## CoAsTe in P213, carriers: holes, per-atom: 0.05
r2SCAN results
r2SCAN superconducting transition temperature at a doping of 0.05 holes per atom: 6.0 K
superconducting critical temperature Tc at a hole doping of 0.05 per atom (anisotropic theory, r2SCAN): 5.6 K
EPC constant λ at a p-type doping level of 0.05 holes/atom (r2SCAN): 0.68
ω_log (r2SCAN, 0.05 holes/atom): 16.9 meV

## BaGeAs2 in I-42d, carriers: holes, per-atom: 0.05
r2SCAN results
r2SCAN superconducting transition temperature at a doping of 0.05 holes per atom: 0.0 K
superconducting critical temperature Tc at a hole doping of 0.05 per atom (anisotropic theory, r2SCAN): 0.0 K
EPC constant λ at a p-type doping level of 0.05 holes/atom (r2SCAN): 0.18
ω_log (r2SCAN, 0.05 holes/atom): 11.2 meV

## Li4Be2As2S in P-3m1, no. 164, carriers: holes, per-atom: 0.05
r2SCAN results
r2SCAN superconducting transition temperature at a doping of 0.05 holes per atom: 0.7 K
superconducting critical temperature Tc at a hole doping of 0.05 per atom (anisotropic theory, r2SCAN): 0.7 K
EPC constant λ at a p-type doping level of 0.05 holes/atom (r2SCAN): 0.37
ω_log (r2SCAN, 0.05 holes/atom): 27.3 meV

## Li2ZnSnTe4 in I-4, no. 82, carriers: holes, per-atom: 0.05
r2SCAN results
r2SCAN superconducting transition temperature at a doping of 0.05 holes per atom: 0.1 K
superconducting critical temperature Tc at a hole doping of 0.05 per atom (anisotropic theory, r2SCAN): 0.1 K
EPC constant λ at a p-type doping level of 0.05 holes/atom (r2SCAN): 0.36
ω_log (r2SCAN, 0.05 holes/atom): 6.4 meV

## Ag2HgSiS4 in I-4, no. 82, carriers: holes, per-atom: 0.05
r2SCAN results
r2SCAN superconducting transition temperature at a doping of 0.05 holes per atom: 1.1 K
superconducting critical temperature Tc at a hole doping of 0.05 per atom (anisotropic theory, r2SCAN): 1.2 K
EPC constant λ at a p-type doping level of 0.05 holes/atom (r2SCAN): 0.53
ω_log (r2SCAN, 0.05 holes/atom): 8.7 meV

## HgSnSe2 in P3m1, no. 156, carriers: holes, per-atom: 0.05
r2SCAN results
r2SCAN superconducting transition temperature at a doping of 0.05 holes per atom: 1.9 K
superconducting critical temperature Tc at a hole doping of 0.05 per atom (anisotropic theory, r2SCAN): 2.0 K
EPC constant λ at a p-type doping level of 0.05 holes/atom (r2SCAN): 0.59
ω_log (r2SCAN, 0.05 holes/atom): 8.4 meV